{"compound": "ordered Ge0.125Si0.875", "space_group": "P-4m2", "system": "neutral Ge monovacancy, 64-atom supercell", "method": "optB88-vdW", "maximum local spin moment [μB]": 0.000}
{"compound": "Sr2FeNiO6", "space_group": "Fm-3m", "system": "Cu dopant on a Fe site, site fraction 1/4", "method": "HSE06 hybrid DFT", "maximum local spin moment [μB]": 3.368}
{"compound": "La4MnOS6", "space_group": "P6_3mc", "method": "optPBE-vdW", "remark": "not the ground state", "maximum local spin moment [μB]": 4.180}
{"compound": "ordered K0.5Na0.5RuO3 (0 0 1) surface", "space_group": "C2/c", "system": "13.7-Å-thick slab", "method": "r2SCAN meta-GGA", "remark": "not the ground state", "maximum local spin moment [μB]": 0.483}